{"formula": "LaBiO2Br2", "sg": "P4mm", "xc": "GW (G0W0@r2SCAN)", "median energy of optical transitions [eV]": 7.737}
{"formula": "RaNaAgSiS4", "sg": "C2", "xc": "HSE06", "median energy of optical transitions [eV]": 7.408}
{"formula": "Hg2Mg3Se3Te2", "sg": "Cm", "xc": "r2SCAN", "median energy of optical transitions [eV]": 4.918}
{"formula": "Tl3WO3F3", "sg": "R3", "xc": "SCAN+rVV10", "median energy of optical transitions [eV]": 6.797}
{"formula": "CuGaBr4", "sg": "C2", "xc": "evGW0@r2SCAN", "median energy of optical transitions [eV]": 9.469}
{"formula": "Ca2Pb4Te3Se3", "sg": "Pmmm", "xc": "N12-SX", "median energy of optical transitions [eV]": 3.399}
{"formula": "SnBiSe3", "sg": "R-3", "xc": "HSE06+D3(BJ)", "median energy of optical transitions [eV]": 3.744}
{"formula": "HfTiZr2S8", "sg": "C2", "xc": "rev-vdW-DF2", "median energy of optical transitions [eV]": 2.671, "ΔH_mix relative to HfZrS4 (C2/c) and TiZrS4 (C2/c) [meV/atom]": 4.019}